Simulation summary

With HISS, we obtain for a Si dangling bond (backed by three Si) with added F near the interface of SiO2 on Si0.75Ge0.25(001) strained to Si (0.8 Å into the Si0.75Ge0.25 from interface 2) (remark: one site in one model; shallow levels aren't counted; a lower structure may be missing) a charge state stable throughout the band gap of Si0.75Ge0.25 of 0.00 e.
Calculations on an O vacancy near the interface of HfO2/SiO2 on Si0.75Ge0.25(001) strained to Si (2.8 Å into the amorphous SiO2 from interface 1, the upper (001) face of Si0.75Ge0.25 against SiO2, at a site bonded to 2 Si) with HSE (remark: one site in one model; shallow levels aren't counted) yield a charge state stable throughout the band gap of Si0.75Ge0.25 of 0.00 e.